Simulation summary

When SmAgAuGa2 (P4/nmm) is calculated with rVV10+U, the atomic volume is 22.5 Å³/atom.
We ran r²SCANh on KMgBiI6 (P312) (+1.5% biaxial strain in the (0001) plane, other dimensions held) and found that its calculated smallest valence-to-conduction band gap at the same k-point is 3.748 eV.
When Al2Ga3P4As (R3m) is calculated with DFT-PBEsol, the harmonic mean of the directional hole effective masses is 0.236 m_0.
We ran DFT-r2SCAN on strontium titanium hafnium oxide (SrTi2HfO6) (P-6m2) and found that its atomic volume is 13.5 Å³/atom.